Relaxed structures from a DFT study of interstitial La at the perfect 60° dislocation in Si (Fd-3m)

They can include metastable forms and reference structures, such as a clean host or a free molecule. Learned potentials proposed many of the starting structures, and made any amorphous part.

The defect in the dipole's cell (LaSi576, charge +3), relaxed in r2SCAN:
577
Lattice="18.2425 -18.9558 -1.0481 21.6862 18.9558 0.6063 0 0 15.3992" pbc="T T T"
Si 23.786 -0.413 -0.159
Si 17.624 -2.763 -0.06
Si 25.905 0.472 -0.1
Si 19.829 -16.202 0.004
Si 22.114 -15.402 0.018
Si 20.046 -6.724 0.05
Si 15.475 -3.598 0.006
Si 22.096 -3.566 -0.03
Si 24.305 -2.744 -0.003
Si 15.491 -15.43 0.059
Si 15.642 -13.079 0.13
Si 22.276 -13.034 0.068
Si 24.55 -12.272 0.11
Si 17.848 -12.249 0.084
Si 17.891 -9.89 0.104
Si 24.594 -9.877 0.108
Si 20.103 -9.087 0.08
Si 13.501 -6.831 0.143
Si 26.841 -6.653 0.125
Si 15.643 -5.95 0.085
Si 22.258 -5.929 0.05
Si 11.302 -3.18 0.141
Si 13.544 -9.148 0.172
Si 26.85 -9.08 0.168
Si 29.094 -5.77 0.189
Si 29.1 -3.315 0.158
Si 11.344 -9.873 0.341
Si 31.537 -2.647 0.344
Si 10.895 -0.932 0.329
Si 32.227 -0.344 0.425
Si 9.131 -6.139 0.479
Si 38.809 -0.43 0.503
Si 34.507 0.401 0.5
Si 6.917 -6.778 0.6
Si 9.146 -3.854 0.585
Si 34.957 2.733 0.728
Si 4.995 -2.746 0.751
Si 30.795 3.859 0.91
Si 33.031 6.777 0.88
Si 5.441 -0.411 0.963
Si 7.715 0.31 1.034
Si 1.157 0.411 0.966
Si 30.814 6.144 1.002
Si 8.403 2.619 1.131
Si 28.598 9.872 1.137
Si 29.04 0.913 1.334
Si 10.842 3.288 1.341
Si 10.841 5.742 1.295
Si 13.088 9.058 1.313
Si 26.392 9.166 1.314
Si 24.306 13.066 1.346
Si 28.651 3.182 1.408
Si 17.674 5.911 1.432
Si 24.283 5.953 1.402
Si 13.093 6.632 1.359
Si 19.884 6.71 1.433
Si 26.416 6.854 1.354
Si 19.837 9.072 1.399
Si 15.343 9.859 1.369
Si 22.046 9.879 1.374
Si 22.1 12.237 1.39
Si 15.396 12.255 1.363
Si 17.669 13.015 1.406
Si 24.463 15.417 1.413
Si 15.619 2.724 1.497
Si 17.825 3.547 1.519
Si 24.426 3.601 1.503
Si 17.842 15.381 1.455
Si 20.126 16.185 1.468
Si 22.285 2.75 1.555
Si 13.975 -0.458 1.675
Si 20.516 -0.419 1.733
Si 16.114 0.388 1.665
Si 27.154 -0.319 1.807
Si 22.684 0.409 1.751
Si 18.765 -15.398 1.94
Si 18.75 -3.572 1.881
Si 14.377 -2.807 1.926
Si 20.932 -2.763 1.872
Si 16.529 -16.239 1.961
Si 18.933 -13.039 1.998
Si 21.172 -12.239 1.994
Si 21.219 -9.872 2.004
Si 16.8 -9.096 2.034
Si 23.457 -9.085 2.022
Si 16.737 -6.744 2.011
Si 23.415 -6.706 1.986
Si 18.921 -5.93 1.967
Si 25.65 -5.893 2.025
Si 12.366 -3.906 2.046
Si 25.533 -3.51 1.951
Si 27.777 -2.629 2.014
Si 14.587 -12.257 2.063
Si 14.616 -9.921 2.093
Si 27.974 -9.925 2.111
Si 30.234 -6.627 2.135
Si 12.439 -6.188 2.121
Si 32.522 -5.89 2.235
Si 10.24 -9.155 2.303
Si 32.652 -3.504 2.272
Si 34.997 -2.768 2.338
Si 31.225 0.715 2.271
Si 10.233 -6.856 2.365
Si 35.514 -0.44 2.416
Si 37.783 0.38 2.44
Si 5.867 -5.961 2.549
Si 8.128 -2.95 2.545
Si 5.942 -3.635 2.645
Si 33.977 3.624 2.67
Si 10.848 -0.899 2.774
Si 31.776 2.945 2.759
Si 34.067 5.953 2.772
Si 2.202 -0.401 2.889
Si 4.487 0.404 2.931
Si 8.57 -0.668 2.957
Si 4.957 2.742 2.991
Si 29.714 6.844 2.974
Si 29.7 9.145 3.035
Si 7.303 3.464 3.058
Si 7.421 5.855 3.092
Si 27.543 6.086 3.248
Si 9.709 6.595 3.197
Si 11.962 9.895 3.219
Si 25.304 9.946 3.237
Si 12.148 2.623 3.322
Si 14.284 5.875 3.305
Si 16.518 6.69 3.343
Si 23.179 6.74 3.325
Si 16.483 9.069 3.303
Si 23.133 9.092 3.297
Si 18.721 9.856 3.323
Si 18.779 12.223 3.329
Si 25.346 12.27 3.262
Si 21.018 13.026 3.325
Si 25.545 2.803 3.429
Si 14.394 3.493 3.386
Si 27.614 3.768 3.4
Si 20.999 5.921 3.368
Si 21.199 15.385 3.381
Si 23.441 16.218 3.366
Si 12.69 0.305 3.503
Si 18.982 2.748 3.469
Si 21.161 3.563 3.46
Si 17.215 -0.425 3.635
Si 19.377 0.402 3.632
Si 23.889 -0.402 3.691
Si 26.043 0.487 3.698
Si 22.098 -3.562 3.817
Si 17.633 -2.767 3.797
Si 24.311 -2.746 3.842
Si 19.828 -16.198 3.854
Si 15.482 -15.429 3.895
Si 22.11 -15.395 3.867
Si 22.274 -13.03 3.917
Si 17.848 -12.251 3.932
Si 20.103 -9.087 3.928
Si 20.047 -6.723 3.896
Si 15.643 -5.955 3.941
Si 22.259 -5.928 3.897
Si 15.487 -3.602 3.852
Si 11.223 -2.998 3.855
Si 15.639 -13.076 3.967
Si 24.547 -12.269 3.957
Si 17.891 -9.891 3.952
Si 24.592 -9.877 3.955
Si 26.848 -9.082 4.015
Si 13.515 -6.869 4.048
Si 26.838 -6.657 3.97
Si 29.09 -5.775 4.03
Si 29.086 -3.325 3.982
Si 13.55 -9.179 4.051
Si 11.344 -9.895 4.194
Si 31.514 -2.655 4.176
Si 32.118 -0.332 4.175
Si 9.14 -6.094 4.317
Si 38.827 -0.437 4.346
Si 34.445 0.406 4.311
Si 6.926 -6.75 4.444
Si 9.137 -3.796 4.41
Si 5.019 -2.747 4.619
Si 34.943 2.732 4.554
Si 33.026 6.754 4.732
Si 1.149 0.417 4.806
Si 30.812 3.806 4.757
Si 5.54 -0.423 4.856
Si 30.811 6.102 4.854
Si 7.884 0.289 4.974
Si 8.435 2.625 4.992
Si 28.601 9.898 4.984
Si 10.847 5.746 5.15
Si 26.419 6.865 5.146
Si 26.396 9.177 5.137
Si 10.857 3.296 5.2
Si 24.289 5.957 5.243
Si 13.097 6.633 5.211
Si 13.09 9.057 5.164
Si 15.346 9.852 5.22
Si 22.044 9.882 5.229
Si 15.401 12.242 5.212
Si 22.099 12.242 5.245
Si 24.308 13.068 5.211
Si 15.606 2.724 5.346
Si 28.721 3.034 5.319
Si 24.432 3.605 5.331
Si 17.668 5.909 5.285
Si 19.879 6.709 5.287
Si 19.834 9.074 5.252
Si 17.672 13.008 5.255
Si 17.849 15.372 5.3
Si 24.477 15.421 5.28
Si 20.128 16.18 5.315
Si 22.291 2.755 5.395
Si 17.819 3.542 5.371
Si 13.84 -0.504 5.498
Si 16.005 0.377 5.501
Si 20.541 -0.418 5.568
Si 27.217 -0.349 5.648
Si 22.702 0.413 5.562
Si 18.756 -3.574 5.735
Si 20.938 -2.764 5.721
Si 16.52 -16.234 5.803
Si 18.761 -15.401 5.79
Si 18.93 -13.041 5.848
Si 21.17 -12.242 5.846
Si 23.412 -6.711 5.835
Si 18.93 -5.932 5.818
Si 12.293 -3.738 5.808
Si 25.529 -3.521 5.796
Si 14.379 -2.811 5.764
Si 14.604 -12.273 5.917
Si 21.217 -9.874 5.855
Si 16.805 -9.095 5.885
Si 23.456 -9.09 5.872
Si 16.746 -6.741 5.862
Si 12.39 -6.062 5.936
Si 25.647 -5.902 5.874
Si 27.777 -2.659 5.851
Si 14.633 -9.948 5.952
Si 27.974 -9.921 5.96
Si 30.234 -6.623 5.979
Si 10.245 -9.141 6.142
Si 32.525 -5.892 6.077
Si 32.66 -3.508 6.096
Si 31.393 0.664 6.147
Si 10.224 -6.838 6.204
Si 35.004 -2.768 6.177
Si 35.521 -0.437 6.213
Si 29.095 0.878 6.219
Si 37.791 0.382 6.268
Si 5.883 -5.955 6.405
Si 8.189 -2.95 6.419
Si 5.985 -3.625 6.511
Si 34.017 3.628 6.523
Si 31.831 2.937 6.606
Si 34.083 5.954 6.622
Si 2.173 -0.394 6.724
Si 4.442 0.417 6.744
Si 4.954 2.748 6.833
Si 29.712 6.857 6.805
Si 8.772 -0.726 6.915
Si 7.301 3.479 6.899
Si 7.419 5.865 6.937
Si 29.705 9.158 6.874
Si 9.708 6.602 7.046
Si 27.512 6.175 7.069
Si 23.14 9.092 7.146
Si 11.963 9.899 7.069
Si 25.323 9.917 7.09
Si 25.364 12.254 7.116
Si 12.149 2.592 7.182
Si 14.389 3.483 7.24
Si 27.569 3.887 7.156
Si 14.28 5.868 7.159
Si 21.007 5.919 7.217
Si 16.513 6.686 7.197
Si 23.189 6.739 7.17
Si 16.479 9.066 7.157
Si 18.716 9.856 7.175
Si 18.774 12.223 7.182
Si 21.011 13.026 7.178
Si 21.187 15.385 7.233
Si 23.422 16.226 7.212
Si 18.988 2.747 7.317
Si 25.548 2.813 7.256
Si 21.17 3.559 7.306
Si 17.212 -0.422 7.449
Si 12.752 0.279 7.427
Si 23.819 -0.411 7.527
Si 19.387 0.4 7.458
Si 25.952 0.469 7.465
Si 17.624 -2.763 7.64
Si 19.828 -16.201 7.706
Si 22.113 -15.402 7.719
Si 20.047 -6.724 7.749
Si 22.259 -5.929 7.748
Si 15.474 -3.599 7.706
Si 22.098 -3.565 7.667
Si 24.309 -2.746 7.685
Si 15.497 -15.429 7.757
Si 15.644 -13.079 7.828
Si 22.276 -13.034 7.769
Si 24.55 -12.272 7.81
Si 17.85 -12.248 7.784
Si 17.892 -9.89 7.804
Si 24.594 -9.878 7.807
Si 20.104 -9.086 7.78
Si 13.5 -6.833 7.842
Si 26.841 -6.655 7.818
Si 15.642 -5.952 7.785
Si 29.097 -3.317 7.823
Si 11.301 -3.18 7.841
Si 13.544 -9.151 7.87
Si 26.85 -9.081 7.866
Si 29.096 -5.773 7.88
Si 11.343 -9.879 8.037
Si 31.546 -2.68 8.018
Si 10.894 -0.932 8.03
Si 32.332 -0.411 7.976
Si 9.131 -6.141 8.179
Si 38.806 -0.429 8.206
Si 34.572 0.391 8.169
Si 6.915 -6.778 8.301
Si 9.146 -3.855 8.285
Si 34.964 2.731 8.412
Si 4.993 -2.745 8.453
Si 29.087 0.881 8.594
Si 30.807 3.844 8.566
Si 33.035 6.769 8.57
Si 5.439 -0.41 8.665
Si 7.713 0.31 8.736
Si 1.154 0.413 8.671
Si 30.818 6.134 8.685
Si 8.402 2.62 8.832
Si 28.598 9.872 8.835
Si 10.841 3.288 9.042
Si 10.84 5.742 8.996
Si 26.429 6.825 9.032
Si 13.087 9.059 9.014
Si 26.4 9.146 9.01
Si 24.303 13.07 9.048
Si 28.671 3.124 9.051
Si 17.672 5.912 9.133
Si 24.287 5.948 9.096
Si 13.092 6.632 9.06
Si 19.882 6.711 9.133
Si 19.835 9.073 9.1
Si 15.343 9.857 9.072
Si 22.044 9.88 9.076
Si 22.098 12.239 9.092
Si 15.396 12.252 9.065
Si 17.668 13.015 9.108
Si 24.461 15.421 9.115
Si 15.617 2.723 9.197
Si 17.824 3.547 9.218
Si 24.443 3.596 9.173
Si 17.841 15.382 9.154
Si 20.125 16.186 9.17
Si 22.297 2.751 9.25
Si 13.973 -0.459 9.375
Si 20.527 -0.42 9.429
Si 27.182 -0.324 9.391
Si 16.111 0.387 9.366
Si 22.702 0.41 9.429
Si 18.764 -15.397 9.642
Si 18.75 -3.572 9.581
Si 25.531 -3.503 9.644
Si 14.376 -2.809 9.626
Si 20.934 -2.765 9.569
Si 16.527 -16.237 9.663
Si 18.933 -13.037 9.699
Si 21.173 -12.237 9.694
Si 21.221 -9.869 9.704
Si 16.798 -9.099 9.734
Si 23.46 -9.082 9.721
Si 16.736 -6.746 9.71
Si 23.418 -6.701 9.684
Si 18.921 -5.931 9.666
Si 25.657 -5.889 9.721
Si 12.364 -3.908 9.745
Si 27.791 -2.634 9.694
Si 14.585 -12.262 9.762
Si 14.613 -9.925 9.792
Si 27.974 -9.923 9.811
Si 30.232 -6.621 9.832
Si 12.438 -6.191 9.82
Si 31.395 0.692 9.763
Si 32.521 -5.888 9.938
Si 10.242 -9.161 10
Si 32.651 -3.501 9.965
Si 34.996 -2.77 10.04
Si 10.232 -6.86 10.064
Si 35.506 -0.441 10.12
Si 37.778 0.382 10.149
Si 5.867 -5.962 10.249
Si 8.127 -2.951 10.245
Si 5.941 -3.635 10.345
Si 31.776 2.932 10.423
Si 33.988 3.617 10.367
Si 10.847 -0.9 10.475
Si 34.061 5.949 10.468
Si 2.197 -0.399 10.594
Si 4.484 0.406 10.634
Si 8.57 -0.669 10.657
Si 4.957 2.743 10.692
Si 29.726 6.837 10.657
Si 29.701 9.143 10.731
Si 7.302 3.465 10.758
Si 7.421 5.856 10.792
Si 27.562 6.075 10.934
Si 9.709 6.596 10.897
Si 11.961 9.898 10.921
Si 25.306 9.938 10.927
Si 12.147 2.623 11.022
Si 14.283 5.875 11.006
Si 16.517 6.69 11.045
Si 23.181 6.733 11.02
Si 16.482 9.069 11.006
Si 23.135 9.087 10.994
Si 18.719 9.857 11.024
Si 18.777 12.225 11.031
Si 25.347 12.265 10.958
Si 21.016 13.028 11.027
Si 25.538 2.813 11.124
Si 14.392 3.493 11.085
Si 27.629 3.741 11.098
Si 21 5.919 11.065
Si 21.196 15.387 11.084
Si 23.438 16.221 11.068
Si 12.688 0.304 11.203
Si 18.984 2.746 11.165
Si 21.164 3.561 11.153
Si 17.217 -0.428 11.332
Si 19.38 0.4 11.326
Si 23.877 -0.422 11.383
Si 26.031 0.485 11.372
Si 22.096 -3.562 11.517
Si 17.631 -2.77 11.496
Si 24.316 -2.756 11.542
La 29.126 0.807 11.497
Si 19.827 -16.197 11.555
Si 15.484 -15.424 11.598
Si 22.109 -15.394 11.568
Si 22.275 -13.028 11.617
Si 17.848 -12.249 11.632
Si 20.104 -9.086 11.628
Si 20.048 -6.722 11.596
Si 15.64 -5.961 11.64
Si 22.262 -5.927 11.597
Si 15.485 -3.606 11.551
Si 11.223 -3 11.554
Si 15.637 -13.071 11.669
Si 24.548 -12.267 11.657
Si 17.891 -9.889 11.652
Si 24.594 -9.873 11.655
Si 26.85 -9.078 11.716
Si 13.51 -6.877 11.747
Si 26.837 -6.65 11.671
Si 29.091 -5.773 11.732
Si 29.082 -3.307 11.688
Si 13.543 -9.189 11.751
Si 11.334 -9.908 11.894
Si 31.514 -2.644 11.874
Si 32.114 -0.311 11.872
Si 9.139 -6.096 12.016
Si 34.453 0.427 12.028
Si 6.925 -6.753 12.142
Si 9.137 -3.798 12.109
Si 38.814 -0.435 12.058
Si 5.019 -2.747 12.318
Si 34.938 2.747 12.27
Si 33.017 6.735 12.433
Si 1.141 0.418 12.511
Si 30.799 3.772 12.467
Si 30.794 6.088 12.546
Si 5.542 -0.422 12.555
Si 7.885 0.289 12.674
Si 8.435 2.626 12.692
Si 28.601 9.893 12.681
Si 10.847 5.747 12.85
Si 26.421 6.854 12.835
Si 26.397 9.169 12.825
Si 10.857 3.297 12.9
Si 24.289 5.951 12.94
Si 13.096 6.634 12.911
Si 13.089 9.06 12.864
Si 15.344 9.857 12.922
Si 22.046 9.879 12.926
Si 15.397 12.249 12.917
Si 22.101 12.239 12.943
Si 24.309 13.066 12.906
Si 15.606 2.723 13.043
Si 24.429 3.597 13.043
Si 17.669 5.907 12.984
Si 19.88 6.708 12.985
Si 19.835 9.072 12.95
Si 17.67 13.01 12.958
Si 17.843 15.374 13.006
Si 24.478 15.42 12.977
Si 20.124 16.182 13.017
Si 22.286 2.755 13.092
Si 17.82 3.54 13.068
Si 13.841 -0.505 13.196
Si 16.006 0.375 13.198
Si 28.678 3.133 13.167
Si 20.542 -0.42 13.26
Si 22.705 0.416 13.266
Si 18.754 -3.575 13.434
Si 20.937 -2.765 13.422
Si 16.516 -16.234 13.508
Si 18.759 -15.4 13.49
Si 18.93 -13.04 13.549
Si 21.171 -12.239 13.545
Si 23.415 -6.703 13.537
Si 18.929 -5.932 13.517
Si 12.292 -3.739 13.507
Si 25.531 -3.505 13.505
Si 14.378 -2.812 13.463
Si 27.173 -0.326 13.506
Si 14.599 -12.274 13.62
Si 21.219 -9.871 13.555
Si 16.803 -9.096 13.585
Si 23.459 -9.084 13.573
Si 16.745 -6.742 13.561
Si 12.389 -6.064 13.636
Si 25.654 -5.891 13.578
Si 27.793 -2.644 13.583
Si 14.63 -9.948 13.653
Si 27.975 -9.918 13.66
Si 30.232 -6.615 13.686
Si 10.243 -9.143 13.843
Si 32.52 -5.873 13.779
Si 32.648 -3.479 13.818
Si 10.223 -6.84 13.903
Si 34.996 -2.763 13.882
Si 31.336 0.681 13.922
Si 35.481 -0.431 13.95
Si 37.767 0.385 13.978
Si 5.885 -5.956 14.103
Si 8.19 -2.95 14.117
Si 5.987 -3.626 14.208
Si 34.008 3.63 14.239
Si 31.812 2.953 14.345
Si 34.075 5.956 14.331
Si 2.176 -0.396 14.422
Si 4.445 0.417 14.442
Si 29.03 0.942 14.364
Si 4.956 2.748 14.532
Si 29.71 6.85 14.514
Si 8.775 -0.726 14.613
Si 7.302 3.479 14.598
Si 7.42 5.866 14.637
Si 29.704 9.154 14.572
Si 9.709 6.603 14.745
Si 27.494 6.222 14.782
Si 23.141 9.089 14.843
Si 11.963 9.903 14.769
Si 25.324 9.915 14.782
Si 25.365 12.252 14.809
Si 12.151 2.592 14.881
Si 14.39 3.483 14.939
Si 14.281 5.868 14.858
Si 21.008 5.918 14.914
Si 16.514 6.685 14.895
Si 23.191 6.736 14.871
Si 16.48 9.065 14.855
Si 18.717 9.855 14.873
Si 18.775 12.221 14.881
Si 21.012 13.024 14.876
Si 21.189 15.383 14.931
Si 23.424 16.223 14.909
Si 18.986 2.746 15.014
Si 25.517 2.81 14.983
Si 21.168 3.559 15.008
Si 27.503 3.948 14.971
Si 17.214 -0.422 15.145
Si 12.755 0.279 15.125
Si 19.389 0.4 15.156
